We ran r2SCAN+rVV10 on Ca2N (R-3m) and found that its average on-site IFC (Ca) is 106 N/m and its average on-site IFC (N) is 115 N/m.

When Cu$_{2}$SrGeSe$_{4}$ (Ama2) is calculated with r2SCAN, the α$_{e}$ is 0.795, the electron polaron binding energy is 16 meV, the polaron mass for electrons is 0.62 m0, the α$_{h}$ is 1.27, the hole polaron stabilization energy is 26 meV and the polaron mass for holes is 1.4 m0.